DFT results

Formula  Symmetry  Case  Theory  Remark  Result
AlAu  P21/m, no. 11  vacancy on the Au sublattice (VAu), β = 92°  r2SCAN meta-GGA  this method missed its lab check on diffusion in compounds  E_f,eff (300 °C, stoichiometric composition) 0.75 eV
the Al vacancy on Al/Zr-terminated L12 Zr3Al(100)  -  top atoms shifted to the lowest form found in the cut's own cell  r2SCAN meta-GGA  not checked against measurements; uses lower magnetic states in which it wasn't relaxed  E_f,eff (300 °C, stoichiometric bulk reference) 1.02 eV
the Si vacancy on Ni/Si-terminated fluorite NiSi2(110)  -  ideal cut  RPBE  not checked against measurements; which defect holds an off-stoichiometry is unsure; this ideal face wouldn't be stable in equilibrium  E_f,eff (300 °C, stoichiometric bulk reference) 0.88 eV
Al8Mo3  C2/m  Al vacancy, cell with β = 101°  r2SCAN meta-GGA  this method missed its lab check on diffusion in compounds  E_f,eff (300 °C, stoichiometric composition) 2.13 eV
aluminum vacancy on the Al/Rh-terminated (110) face of RhAl in the CsCl structure  -  ideal bulk termination  GGA-PBEsol  not checked against measurements  E_f,eff (300 °C, stoichiometric bulk reference) 1.96 eV
the Ru vacancy on Si-terminated CsCl-type RuSi(111)  -  ideal cut, lowest-energy termination  GGA-PBEsol  not checked against measurements; this ideal face wouldn't be stable in equilibrium  E_f,eff (300 °C, stoichiometric bulk reference) 0.75 eV
NiAl3  Pnma, no. 62  nickel-on-aluminum-site plus aluminum monovacancy pair  RPBE  the same calculation in r2SCAN missed its lab check on diffusion in compounds; its lowest form is Ni vacancy plus 2 × Ni on Al's site  E_f,eff (300 °C, stoichiometric composition) 2.12 eV
single Al vacancy on CuAl(20-1) (C2/m structure, Al/Cu termination)  -  surface atoms displaced to the most stable 1×1 structure found, β = 125° setting  r2SCAN meta-GGA  not checked against measurements; its lowest form is Cu vacancy plus Cu on Al's site; this form of the face wouldn't be stable in equilibrium  E_f,eff (300 °C, stoichiometric bulk reference) 0.30 eV
vacancy on the Al sublattice at the Ca-terminated (100) facet of Al2Ca (C15)  -  non-reconstructed surface, lowest-γ termination  r2SCAN meta-GGA  not checked against measurements; its lowest form is Ca vacancy plus Ca on Al's site; uses lower magnetic states in which it wasn't relaxed; this ideal face wouldn't be stable in equilibrium  E_f,eff (300 °C, stoichiometric bulk reference) 0.37 eV
adatom of vanadium on the C40 VSi2(10-12) surface whose outermost layer is silicon  -  non-reconstructed surface, lowest-γ termination  RPBE  not checked against measurements; uses lower magnetic states in which it wasn't relaxed; this ideal face wouldn't be stable in equilibrium  E_f,eff (300 °C, stoichiometric bulk reference) 1.18 eV
aluminum vacancy on the Al/Sc-terminated (211) surface of Cu3Au-type Al3Sc  -  non-reconstructed surface, lowest-γ termination  RPBE  not checked against measurements  E_f,eff (300 °C, stoichiometric bulk reference) 0.66 eV
adsorbed Si atom on Si-terminated ZrSi(010) (CrB structure)  -  non-reconstructed surface, lowest-γ termination  GGA-PBEsol  not checked against measurements  E_f,eff (300 °C, stoichiometric bulk reference) 0.60 eV
Al3Ti  I4/mmm  Al on Ti's site paired with one Ti vacancy, D022 structure  RPBE  the same calculation in r2SCAN missed its lab check on diffusion in compounds  E_f,eff (300 °C, stoichiometric composition) 2.43 eV
the Si adatom on Hf/Si-terminated CuAl2-type Hf2Si(101)  -  ideal cut, lowest-energy termination  r2SCAN meta-GGA  not checked against measurements; may include the magnetism of the slab's underside; this ideal face wouldn't be stable in equilibrium  E_f,eff (300 °C, stoichiometric bulk reference) -1.06 eV
ruthenium aluminide  Pm-3m, no. 221  vacancy on the Ru sublattice (VRu)  GGA-PBEsol  the same calculation in r2SCAN missed its lab check on diffusion in compounds; uses lower magnetic states in which it wasn't relaxed  E_f,eff (300 °C, stoichiometric composition) 1.58 eV
YAl3  P63/mmc, no. 194  vacancy on the Y sublattice (VY)  r2SCAN meta-GGA  this method missed its lab check on diffusion in compounds  E_f,eff (300 °C, stoichiometric composition) 1.74 eV